{"formula": "ZrSi2C3", "sg": "Imm2, #44", "xc": "SevenNet-0 (machine-learned potential)", "volume [A^3/atom]": 12.2}
{"formula": "AuPbAs", "sg": "R3m", "xc": "MS2", "remark": "doubtful: the gap is so narrow that the bands may be crossed or inverted", "calculated lowest direct bandgap [eV]": 0.553}
{"formula": "Al2Si2S3O3", "sg": "P1", "xc": "HLE16", "average ε_∞": 4.540, "zero-frequency electronic refractive index (directional average)": 2.131}
{"formula": "Ni2CuAl3", "sg": "P-3m1, #164", "case": "on the lattice of Pd2CuAl3", "xc": "TM", "electronic DOS in a window of about ±0.2 eV centered on the Fermi energy [states/eV per atom]": 0.295}
{"formula": "Ga5P3Sb2", "sg": "I-4m2", "xc": "WC", "calculated lowest direct bandgap [eV]": 0.339}
{"formula": "Ca2AuGa", "sg": "Fm-3m, #225", "xc": "HSE06 hybrid DFT", "remark": "without LO-TO splitting", "highest Γ-point phonon frequency [cm^-1]": 198}
{"formula": "HgPb3S3Se", "sg": "R3m, #160", "xc": "TASK", "calculated lowest direct bandgap [eV]": 1.435}
{"formula": "tetragonal LaOF", "xc": "r2SCAN+D3(BJ)", "static dielectric constant ε_0": 13.8}
{"formula": "I2Br", "sg": "C2", "xc": "HSE06+D3", "remark": "doubtful: it relaxed to a cell whose proportions differ from the given one's by over 8%", "calculated energy gap [eV]": 2.25}
{"formula": "KRbLi2ZrTe4", "sg": "P2", "xc": "r2SCAN meta-GGA", "mean Rb–neighbor distance (18 nearest neighbors) [Å]": 4.246, "mean K–neighbor distance (18 nearest neighbors) [Å]": 4.231}
{"formula": "Ba3Lu4O9", "sg": "R3", "case": "+1.5% uniaxial strain along [1-100], other dimensions held", "xc": "r2SCAN meta-GGA", "softest optical mode frequency at q = 0 (negative if unstable) [cm^-1]": 33.37, "average ε_∞": 3.994, "zero-frequency electronic refractive index (directional average)": 1.998}
{"formula": "SnSb2As", "sg": "Pmm2, #25", "xc": "r2SCAN meta-GGA", "volume [A^3/atom]": 28.0}
{"formula": "HgZn3Se4", "sg": "P-43m, #215", "xc": "DFT-LDA", "volume [A^3/atom]": 23.3}
{"formula": "Rh2Cu3", "sg": "R-3m", "case": "+1.5% biaxial strain in the (0001) plane", "xc": "DFT (PBEsol)", "electronic DOS in a window of about ±0.2 eV centered on the Fermi energy [states/eV per atom]": 0.893, "elastic strain energy [meV per atom]": 7.036, "mean in-plane stress σ_∥ (positive = tensile) [GPa]": 5.655}
{"formula": "SnSi2Ge2", "sg": "Cm, #8", "case": "at 0.5 GPa", "xc": "r2SCAN meta-GGA", "longest Si bond length in the first coordination shell [Å]": 2.594, "relative volume change [%]": -0.677}
{"formula": "NaCuInGaTe4", "sg": "I-4", "case": "on the lattice of AgCuInGaTe4", "xc": "HSE06 hybrid DFT", "calculated energy gap [eV]": 1.59}
{"formula": "KAg2CuO2", "sg": "I4/mmm", "xc": "SOGGA", "volume [A^3/atom]": 16.0}
{"formula": "TaSi2", "sg": "Fddd, #70", "case": "+6.75% shear strain between [100] and [001]", "xc": "r2SCAN meta-GGA", "softest optical mode frequency at q = 0 (negative if unstable) [cm^-1]": 144.4}
{"formula": "PtPd5GeSi2", "sg": "Amm2, #38", "xc": "SOGGA11", "heat of formation [eV atom⁻¹]": -0.62}
{"formula": "SnH3Cl", "sg": "Cmc21", "case": "at 4 GPa", "xc": "DD-r2SCANH", "calculated energy gap [eV]": 6.67}
{"formula": "PtPd6Ag", "sg": "Fm-3m", "xc": "SevenNet-l3i5 (machine-learned potential)", "softest optical mode frequency at q = 0 (negative if unstable) [cm^-1]": 74.41}
{"formula": "ScZr2MgN", "sg": "P4/mmm, #123", "case": "+0.8% biaxial strain in the (001) plane", "xc": "HISS", "volume [A^3/atom]": 18.3}
{"formula": "Hf3Ni2Ga", "sg": "P4/mmm, #123", "xc": "DFT (PBEsol)", "remark": "without LO-TO splitting", "highest Γ-point phonon frequency [cm^-1]": 194}
{"formula": "Mg2Zn2SeTe3", "sg": "P-4m2", "case": "on the lattice of Cd2Zn2SeTe3", "xc": "HSE06 hybrid DFT", "calculated energy gap [eV]": 2.44}